Simulation summary

intermetallic MgRhZn (I4mm), Ga_Zn, 1 in every 9 substituted
functional: DFT-HSE06
density of states within about 0.4 eV of the Fermi level: 0.221 states/eV per atom

ScHf2Si2 (P4/mbm)
functional: DFT-PBEsol
lowest optical phonon at the zone centre (negative if imaginary): 101.1 cm⁻¹

intermetallic LaIn, slab cut parallel to the (110) plane, roughly 14 angstroms thick
functional: AM05
density of states within about 0.2 eV of the Fermi level: 0.837 states/eV per atom

potassium zirconium telluride KZrTe2, slab cut parallel to the (11-20) plane, approximately 8 Å thick, indexed in the ordered unit cell, with Na on the outermost K sites
functional: DFT-HSE06
density of states within about 0.2 eV of the Fermi level: 0.420 states/eV per atom

VSi2O6(001) (C2/c), film thickness 7.5 Å
functional: DFT-PBEsol
work function: 7.15 eV

intermetallic BaCo2Ga3 (Cmcm), neutral v_Ga (7-fold site), pure-element reservoirs, 24-atom supercell
functional: DFT-r2SCAN
remark: doubtful
defect formation energy: 1.51 eV

LaLu3Cr4C2Si4 (Amm2)
functional: DFT-HSE06
density of states within about 0.4 eV of the Fermi level: 0.371 states/eV per atom
energy of mixing from La2Cr2CSi2 and Lu2Cr2CSi2 in the I4/mmm structure: 28.60 meV/atom

barium lanthanum oxide BaLaO (P4/nmm), neutral v_O, calculated in a cell of 24 atoms
functional: DFT-r2SCAN
density of states within about 0.4 eV of the Fermi level: 1.193 states/eV per atom